crystal  symmetry  system  functional  remark  result
gas-phase reaction SiBrI3 → SiBrI2 + I  -  -  r2SCAN-D4//PBE0-D3(BJ)  -  molar enthalpy of reaction at 298 K 256.9 kJ mol⁻¹
W  Pm-3n  vacancy-trapped fluorine, energetically most favorable W site, F adjacent to 3 W  r2SCAN  -  F Bader charge -0.77 e; F Bader volume 8.9 Å^3
bare TiN(100)  -  reaction RuCp2 → C10H9Ru* + H* (by C-H scission, on the surface's metal atoms; RuCp2 = bis(cyclopentadienyl)ruthenium) at a full inhibitor layer of butylphosphonic acid (bound by BuPO3H2 → PC4H10O3* + ½ H2; 5.6 per nm²), less one molecule per cell,, 1.78 nm² cell, gas at 10 Pa  transition-state theory on optB88-vdW//r2SCAN+rVV10  not checked against measurements; from a constrained structure, not a true saddle; the final products' energy is unknown; with estimated vibrations  log₁₀ of the net reaction rate per surface site (s⁻¹) at 150 °C, side reactions ignored -53.7; log₁₀ of the net reaction rate per surface site (s⁻¹) at 250 °C, side reactions ignored -43.4; log₁₀ of the net reaction rate per surface site (s⁻¹) at 350 °C, side reactions ignored -36.3
dissociative electron capture by gaseous BH(OH) to form the BH⁻ anion and neutral OH  -  -  CCSD(T)//ωB97X-D3(BJ)  not checked against measurements  thermodynamic threshold energy at 0 K 5.34 eV
Ni2Ge  Pnma  geometry optimized at the r²SCAN level, axis convention b < a < c  r2SCAN + spin-orbit coupling  -  areal ballistic conductance for transport normal to the (001) plane 0.553 ×10¹⁵ S/m²; areal ballistic conductance for transport normal to the (100) plane 0.634 ×10¹⁵ S/m²; areal ballistic conductance for transport normal to the (010) plane 0.602 ×10¹⁵ S/m²; areal ballistic conductance for transport normal to the (110) plane 0.633 ×10¹⁵ S/m²; areal ballistic conductance for transport normal to the (101) plane 0.624 ×10¹⁵ S/m²; areal ballistic conductance for transport normal to the (011) plane 0.599 ×10¹⁵ S/m²
Ti3SiC2  P63/mmc  Si migration by the vacancy mechanism, self-diffusion  optB86b-vdW on r2SCAN geometries  not checked against measurements; activation energies built on it missed their lab check  migration barrier within the (001) plane 0.71 eV
polar orthorhombic (Pca21) ZrO2 with Sc on 3.12% of the cation sites and F on 1.56% of the anion sites  -  fully relaxed Zr31ScO63F supercell, one special quasi-random structure  r2SCAN+rVV10  not checked against measurements  polycrystalline bulk modulus in the Hill approximation 210 GPa; Hill-averaged shear modulus 109 GPa
substitutional Sn on the Al site at the 180° domain wall lying in the (10-10) plane of wurtzite AlN  -  zigzag inversion domain wall IDB*, defect charge +1, one defect in every 93 Å² of wall plane, wall held planar throughout its motion  HSE06 on r2SCAN+rVV10 geometries  not checked against measurements  domain-wall motion barrier without the defect, for the same wall area 3.071 eV
acetylacetone (enol) adsorbed on Si(111), with one Cl on each top Si atom  -  non-dissociative adsorption, θ = 0.87 nm⁻²  r2SCAN+rVV10  not checked against measurements  adsorption energy E_ads (negative = exothermic) -0.41 eV
Ir6 cluster adsorbed on clean RuO2(110)  -  most stable cluster geometry obtained, surface reaction not included  PBEsol  the same calculation in r2SCAN+rVV10 missed its lab check; the slab's magnetism may be an artefact  formation energy per atom with respect to bulk metal 1.82 eV; mean adsorption energy per atom relative to free atoms (positive = exothermic) 6.56 eV; dissociation energy into adsorbed 3-atom and 3-atom clusters 4.09 eV
pristine RuAl(110)  -  surface Al atom (bonded to 6 Ru and 3 Al, and to Ta of the adsorbate; 0.1 Å below the adsorbate-free surface's top heavy atom) beside reacted Ta(NMe2)5 (split into C8H24N4Ta (on Al and Ru), C2H5N (on Al and Ru) and H (on Ru)), adsorbed at a surface density of 1.00 × 10¹⁴ per cm²  PBEsol ΔSCF on r2SCAN+rVV10 geometries  its lab check passed, but had no case like this; other products may be lower  aluminum 2p3/2 core-electron binding energy shift (ΔCEBE) from the same level in the substrate 0.14 eV
RuO on N/Ru(0001) at an N precoverage of 5.9 atoms/nm²  -  periodic surface cell of 1.02 square nanometres  r2SCAN+rVV10//rev-vdW-DF2  the same calculation in rev-vdW-DF2 missed its lab check on clean surfaces  formation energy E_f with respect to solid ruthenium and gaseous H2O and H2 1.52 eV; change in adsorbate binding energy from the clean surface (positive = weakened, negative = strengthened) 0.22 eV
β-Ga2O3 (C2/m) with substitutional Tl_Ga at a concentration of 3.2×10²¹ cm⁻³ (8.33% of Ga sites)  -  ordered array of neutral impurities, 6 nearest-neighbor O, pure host's r2SCAN lattice, local symmetry C_s, spin-orbit coupling neglected  LAK on r2SCAN geometries  the same calculation in HSE06 missed its lab check  calculated Δ(E_C − E_V) on doping for the host-like band edges -0.299 eV
hydroxylated rutile-phase SnO2(110) bearing 4.7 terminal and 4.7 bridging OH groups per nm²  -  reaction O-GaMe2* + H2O → O-GaMe(OH)* + CH4 (co-reactant's ligand exchange; following O-H* + GaMe3 → O-GaMe2* + CH4; the grafted Ga is bonded to one O and one OH of the surface), 1.29 nm² simulation cell  transition-state theory on RPBE//r2SCAN+rVV10  r2SCAN+rVV10 missed its lab check on barriers; sensitive to the slab's thickness  log10 of the rate in s⁻¹ per unoccupied site for gas-phase reactant at 1 Torr crossing the barrier at 100 °C -9.7; log10 of the rate in s⁻¹ per unoccupied site for gas-phase reactant at 1 Torr crossing the barrier at 200 °C -7.0; log10 of the rate in s⁻¹ per unoccupied site for gas-phase reactant at 1 Torr crossing the barrier at 300 °C -5.3; log10 of the rate in s⁻¹ per unoccupied site for gas-phase reactant at 1 Torr crossing the barrier at 400 °C -4.1; base-10 logarithm of the rate constant (s⁻¹) at 100 °C, with the adsorbed state as the initial state -2.8; base-10 logarithm of the rate constant (s⁻¹) at 200 °C, with the adsorbed state as the initial state 0.7
o-HfO2(100) on a-Al2O3  -  O atom (bonded to 2 Al at 1.67 to 1.68 Å with an angle of 159°; 2.4 Å into the amorphous Al2O3 from the interface) in a stack  r2SCAN ΔSCF on HSE06 geometries  atoms' shifts narrowly missed their lab check; one small model of the interface; the band offset between the layers probably has the wrong sign  O 1s core-level shift relative to the mean binding energy inside orthorhombic HfO2 -0.36 eV
interstitially incorporated Ru in amorphous LaAlO3  -  in the 0 charge state, mean over the most stable site of each cell  r2SCAN  a learned potential made the glass  q_Bader(Ru) 0.21 e; total magnetisation 0 Bohr magnetons
GaN  P6_3mc  Frank-Shockley partial with b = 1/6⟨20-23⟩, Burgers vector 1/6⟨2-203⟩, line along ⟨11-20⟩, fault plane (0001), core structure: 5/7 ring, with every atom fourfold, dipole array with cores 16 Å apart  r2SCAN  not checked against measurements  min. bond angle (Ga core) 85 deg; maximum bond angle at the Ga core 132 deg; lowest Voronoi volume change per atom with respect to the bulk, Ga core -7.6 %; upper limit of the per-atom Voronoi volume change with respect to the perfect crystal, Ga core 21.1 %
gas-phase ligand exchange Nb((CH3)3CN)(N(CH3)2)3 + SiH2Cl2 → Nb((CH3)3CN)(N(CH3)2)2Cl + SiH2ClN(CH3)2  -  -  ωB97X-D3(BJ)  -  entropy of the singlet transition state relative to the separated reactants at 298 K and 1 bar -202.4 J/(mol K); ΔZPE‡ (singlet, relative to separated reactants) 7.8 kJ mol⁻¹
TiC  Fm-3m  randomly placed Si atoms on Ti sites, 5.8 per 100 lattice sites, or 12% of the Ti sites  r2SCAN on PBEsol geometries  -  approximate percentage of the projected density of states at E_F on Ti atoms 66 %; approximate percentage of the projected density of states at E_F on C atoms 33 %; approximate percentage of the projected density of states at E_F on Si atoms 1 %
amorphous In-Ga-Zn oxide (In:Ga:Zn = 3:1:2)  -  In atom (bonded to 6 O; 2.64 Å from the defect) at interstitial H (charge -1; as a hydroxyl; nearest metals Zn at 2.3 Å, Zn at 2.5 Å, In at 2.6 Å, In at 2.6 Å and In at 2.9 Å)  r2SCAN  such values missed their lab check, which had only other elements; a learned potential made the glass; it may ionize in a larger cell; metals trap two of the electrons, and in HSE06 such forms are almost never as stable as charge +1  quadrupole coupling constant C_Q of ¹¹⁵In 133 MHz; asymmetry parameter of the nuclear quadrupole interaction 0.18
Mo(110) (clean) vs. a-SiO2 (4.1 OH nm⁻²)  -  initial uptake of MoO2Cl2 after the inhibitor methanesulfonic acid (100 Pa; a layer with a one-molecule gap in each cell wherever it stays), precursor supplied at 10 Pa  transition-state theory on r2SCAN+rVV10 (no better than guessing on published processes)  this method missed its lab check on sticking probabilities; first steps on ideal surfaces, not a film's selectivity; one patch of a glass that a learned potential made; the limits are for a further step that takes 1 s or no time; the slab has a lower form; this approach missed its lab check on selectivity; uptake on Mo(110) is rough  lower limit of log10 of the uptake-rate ratio Mo(110)/SiO2 at 250 °C -4.0; maximum log10 ratio of uptake rates, Mo(110) over SiO2, at 250 °C (upper bound) 7.3
gaseous c-C3F6  -  name: hexafluorocyclopropane  ωB97X-D3(BJ)  -  carbon–fluorine bond length 1.331 Å; bond distance R(C-C) 1.522 Å
4H-SiC  -  zinc replacing carbon (Zn_C), 4H, C(h) site, neutral charge state, 2 unpaired electrons, defect concentration 1×10²⁰ cm⁻³  r2SCAN + T-matrix and Boltzmann transport  this method missed its lab check; leaves out scattering by the defect's spin or reorientation; may not be converged in the phonon mesh  κ_L (⊥ c, 300 K) 132 W m-1 K-1; lattice contribution to the thermal conductivity in the c direction at room temperature 120 W m-1 K-1
α-cristobalite SiO2(101) terminated by 4.9 non-geminal single silanol groups per nm²  -  reaction O-SiMe3* + ZrCl4 → O-ZrCl3* + SiMe3Cl (inhibitor's displacement; following O-H* + SiMe3(NMe2) → O-SiMe3* + HNMe2; the grafted Si is bonded to one O of the surface), 1.63 nm² simulation cell  transition-state theory on ωB97M-V//r2SCAN+rVV10  not checked against measurements; a higher saddle may lie on the way  log10 of the rate in s⁻¹ per unoccupied site for gas-phase reactant at 1 Torr crossing the barrier at 300 °C -6.2; log10 of the rate in s⁻¹ per unoccupied site for gas-phase reactant at 1 Torr crossing the barrier at 400 °C -5.4; base-10 logarithm of the rate constant (s⁻¹) at 100 °C, with the adsorbed state as the initial state -12.6; base-10 logarithm of the rate constant (s⁻¹) at 200 °C, with the adsorbed state as the initial state -7.6; base-10 logarithm of the rate constant (s⁻¹) at 300 °C, with the adsorbed state as the initial state -4.3; base-10 logarithm of the rate constant (s⁻¹) at 400 °C, with the adsorbed state as the initial state -2.0